Computed values

- LaRhH6 [R-3m]: DFT-r2SCAN formation energy -0.54 eV atom⁻¹
- Ag3NbS2TeSe [Cm]: optB88-vdW (remark: doubtful: it includes the strain energy of another functional's geometry) formation energy -0.42 eV atom⁻¹
- HfNi2P2 [I4/mmm]: SCAN (remark: doubtful: it includes the strain energy of another functional's geometry) formation energy -0.79 eV atom⁻¹
- Ba2ScAsS2O4 [I4/mmm]: DFT-r2SCAN formation energy -2.10 eV atom⁻¹
- SrScPt2Ga4 [Amm2]: WC (remark: doubtful: it includes the strain energy of another functional's geometry) formation energy -0.76 eV atom⁻¹
- ordered Sn0.2Si0.2Ge0.6 [C2/m]: SCAN (remark: doubtful: it includes the strain energy of another functional's geometry) formation energy 0.06 eV atom⁻¹
- Zr2Cu2GeSiAs2 [P-4m2]: DFT-r2SCAN formation energy -0.67 eV atom⁻¹
- LiIrS2 [P3m1]: DFT-HSE06 formation energy -0.86 eV atom⁻¹
- YCdCu [I4mm]: PET-OMAD-S (machine-learned potential) formation energy -0.18 eV atom⁻¹
- LaNi2PC [Cmcm]: DFT-r2SCAN formation energy -0.50 eV atom⁻¹
- RbInMo2O8 [P-3m1]: DFT-PBEsol formation energy -1.99 eV atom⁻¹
- KZnAs [P4/nmm]: r2SCAN+rVV10 (remark: doubtful: it includes the strain energy of another functional's geometry) formation energy -0.56 eV atom⁻¹
- Mg3Pd6Ag2Au [C2/m]: SG4 formation energy -0.45 eV atom⁻¹
- SrIrFeB2 [I-4m2]: DFT (LDA) (remark: doubtful: it includes the strain energy of another functional's geometry) formation energy -0.39 eV atom⁻¹
- TiIrAl3 [P3m1]: optB88-vdW formation energy -0.53 eV atom⁻¹
- Hf2Au3Zn [P4mm]: OFR2 formation energy -0.41 eV atom⁻¹
- Ag2HgGeS2Te2 [C2]: optB86b-vdW (remark: doubtful: it includes the strain energy of another functional's geometry) formation energy -0.14 eV atom⁻¹
- TaAlCu4 [F-43m]: DFT-HSE06 formation energy 0.13 eV atom⁻¹
- PtAl3 [P63/mmc]: DFT-PBEsol formation energy -0.49 eV atom⁻¹
- MgScAu2 [Fm-3m]: DFT-HSE06 formation energy -0.76 eV atom⁻¹
- ZrVNbN3 [P3m1]: MACE-MPA-0 (machine-learned potential) formation energy -1.19 eV atom⁻¹
- Ti3Ag4 [I4/mmm]: DFT-r2SCAN formation energy 0.00 eV atom⁻¹
- YLa [P-3m1]: DFT-PBEsol formation energy 0.03 eV atom⁻¹
- LaMnNbO6 [P312]: MS0 formation energy -2.95 eV atom⁻¹
- Ag2Al2SSe3 [C2]: r2SCAN+rVV10+SOC formation energy -0.77 eV atom⁻¹
- PbMgZn2Se2Te2 [Cm]: PET-OMat-S (machine-learned potential) formation energy -0.60 eV atom⁻¹
- Ta2VC [P63/mmc]: vdW-DF-cx formation energy -0.24 eV atom⁻¹
- Zr3C2N [I4/mmm]: SevenNet-l3i5 (machine-learned potential) formation energy -1.19 eV atom⁻¹
- Ga3AlPAs3 [Amm2]: PET-MAD-S 1.6 (machine-learned potential) formation energy -0.50 eV atom⁻¹
- VCr3 [Fm-3m]: RPA@r2SCAN formation energy -0.04 eV atom⁻¹
- PbTi2SnO6 [Amm2]: DFT (LDA) (remark: doubtful: it includes the strain energy of another functional's geometry) formation energy -2.63 eV atom⁻¹
- V2Os [P-3m1]: DFT-PBEsol formation energy -0.36 eV atom⁻¹